First-principles data

1. Sc2PdCu (Fm-3m): r²SCAN+rVV10 theoretical density 6.24 g/cm^3, formation energy with respect to competing phases 5 meV per atom, cohesive energy (E_coh) 4.82 eV atom⁻¹, N(EF) 0.67 per eV per atom
2. Tl2Ti5O11 (P21/m): r²SCAN+U+rVV10 theoretical density 4.46 g/cm^3, formation energy with respect to competing phases 49 meV per atom
3. Mg3Ga2Te4O18 (P321, trigonal): r2SCAN meta-GGA theoretical density 5.56 g/cm^3, formation energy with respect to competing phases 49 meV per atom, cohesive energy (E_coh) 4.32 eV atom⁻¹
4. AlGe2AsO8 (Cmmm, orthorhombic): r2SCAN meta-GGA theoretical density 5.69 g/cm^3, formation energy with respect to competing phases 11 meV per atom, cohesive energy (E_coh) 5.06 eV atom⁻¹
5. LuSeCl (Pmmn, orthorhombic): r²SCAN+D4 theoretical density 5.84 g/cm^3, formation energy with respect to competing phases 8 meV per atom
6. HgAs2O6 (P-31m, trigonal): r²SCAN+D4 theoretical density 7.23 g/cm^3, formation energy with respect to competing phases -68 meV per atom
7. VF5 (R3c): r²SCAN+rVV10 theoretical density 1.81 g/cm^3, formation energy with respect to competing phases 28 meV per atom, cohesive energy (E_coh) 4.48 eV atom⁻¹
8. HfTi2TaC3N (R3m): r2SCAN meta-GGA theoretical density 9.70 g/cm^3, formation energy with respect to competing phases 33 meV per atom, cohesive energy (E_coh) 7.61 eV atom⁻¹, N(EF) 0.26 per eV per atom
9. Sc3TiRh4BiTe3 (P-43m): r²SCAN+rVV10 theoretical density 8.09 g/cm^3, formation energy with respect to competing phases -12 meV per atom, cohesive energy (E_coh) 5.31 eV atom⁻¹
10. LuTh3C4 (Cm, monoclinic): r2SCAN meta-GGA theoretical density 9.80 g/cm^3, formation energy with respect to competing phases 92 meV per atom, cohesive energy (E_coh) 6.93 eV atom⁻¹, N(EF) 0.49 per eV per atom
11. Y6Ge4SiTe (Cmcm, orthorhombic): r2SCAN meta-GGA theoretical density 5.73 g/cm^3, formation energy with respect to competing phases 55 meV per atom, cohesive energy (E_coh) 4.99 eV atom⁻¹, N(EF) 0.47 per eV per atom
12. Ca4Ni3O10 (Pbca, orthorhombic): r2SCAN meta-GGA theoretical density 4.35 g/cm^3, formation energy with respect to competing phases 29 meV per atom, cohesive energy (E_coh) 5.03 eV atom⁻¹
13. Ca2Ge7O16 (P-4b2, tetragonal): r2SCAN meta-GGA theoretical density 4.66 g/cm^3, formation energy with respect to competing phases 2 meV per atom, cohesive energy (E_coh) 5.19 eV atom⁻¹
14. Be4PoSe3 (P3m1): r²SCAN+rVV10 theoretical density 5.27 g/cm^3, formation energy with respect to competing phases 72 meV per atom, cohesive energy (E_coh) 3.93 eV atom⁻¹
15. InV6Se8 (P-3, trigonal): r2SCAN meta-GGA theoretical density 5.75 g/cm^3, formation energy with respect to competing phases 53 meV per atom, cohesive energy (E_coh) 4.33 eV atom⁻¹
16. clinopyroxene ZnSiO3: r2SCAN meta-GGA theoretical density 4.23 g/cm^3 [lab value: ZnSiO3 (amorphous): density = 3.86 g/cm³ (glass)]
17. V9S (Cmcm, orthorhombic): r2SCAN meta-GGA theoretical density 6.11 g/cm^3, cohesive energy (E_coh) 4.74 eV atom⁻¹, N(EF) 1.118 per eV per atom
18. TiV2O4 (Cmmm, orthorhombic): r2SCAN meta-GGA theoretical density 4.76 g/cm^3, formation energy with respect to competing phases 55 meV per atom, cohesive energy (E_coh) 6.35 eV atom⁻¹
19. K2MgSiS4 (I-42m, tetragonal): r²SCAN+rVV10 theoretical density 2.35 g/cm^3, formation energy with respect to competing phases 26 meV per atom, cohesive energy (E_coh) 3.98 eV atom⁻¹
20. Zn3V2O8 (P2_1/c, monoclinic): r2SCAN meta-GGA theoretical density 4.08 g/cm^3, formation energy with respect to competing phases 18 meV per atom, cohesive energy (E_coh) 4.94 eV atom⁻¹ [lab value: Zn3V2O8 (Cmce): density = 5000 kg/m³]
21. CoRu2Zn (P-6m2, hexagonal): r2SCAN meta-GGA theoretical density 10.48 g/cm^3, formation energy with respect to competing phases 197 meV per atom, cohesive energy (E_coh) 4.56 eV atom⁻¹, N(EF) 0.76 per eV per atom
22. AgRe2N4 (I-42m): r2SCAN meta-GGA theoretical density 8.38 g/cm^3, formation energy with respect to competing phases 374 meV per atom, cohesive energy (E_coh) 4.98 eV atom⁻¹, N(EF) 0.43 per eV per atom
23. TlDyS2 (R-3m): r²SCAN+rVV10 theoretical density 6.98 g/cm^3, formation energy with respect to competing phases -33 meV per atom
24. Ba3SnSe3S (R3m): r²SCAN+rVV10 theoretical density 4.89 g/cm^3, formation energy with respect to competing phases 18 meV per atom, cohesive energy (E_coh) 4.59 eV atom⁻¹
25. Na2Cu17 (P4/nmm, tetragonal): r²SCAN+rVV10 theoretical density 7.07 g/cm^3, formation energy with respect to competing phases 40 meV per atom, cohesive energy (E_coh) 3.78 eV atom⁻¹, N(EF) 0.34 per eV per atom
26. AlTe (P6_3/mmc, hexagonal): r²SCAN+rVV10 theoretical density 4.08 g/cm^3, formation energy with respect to competing phases 3 meV per atom, cohesive energy (E_coh) 3.55 eV atom⁻¹
27. AgAlSiTe4 (I-4): r²SCAN+rVV10 theoretical density 5.11 g/cm^3, formation energy with respect to competing phases 13 meV per atom, cohesive energy (E_coh) 3.36 eV atom⁻¹
28. Na3GaO3 (C2/m): r2SCAN meta-GGA theoretical density 3.31 g/cm^3, cohesive energy (E_coh) 3.87 eV atom⁻¹
29. K4Ta2Se9 (P21/c): r2SCAN meta-GGA theoretical density 4.15 g/cm^3, formation energy with respect to competing phases 30 meV per atom, cohesive energy (E_coh) 3.87 eV atom⁻¹
30. MoGeSi (P4/nmm, tetragonal): r2SCAN meta-GGA theoretical density 7.66 g/cm^3, cohesive energy (E_coh) 4.99 eV atom⁻¹, N(EF) 0.08 per eV per atom
31. SiC (Pbam, orthorhombic): r2SCAN meta-GGA theoretical density 3.19 g/cm^3, formation energy with respect to competing phases 32 meV per atom, cohesive energy (E_coh) 6.41 eV atom⁻¹ [lab value: SiC (moissanite (hexagonal), P63mc): density = 3.2 g/cm³; SiC (phase not stated): cohesive energy = 6.15 eV per atom]
32. Hf5ZrS8 (Cm, monoclinic): r2SCAN meta-GGA theoretical density 7.58 g/cm^3, formation energy with respect to competing phases 60 meV per atom, cohesive energy (E_coh) 6.07 eV atom⁻¹, N(EF) 0.30 per eV per atom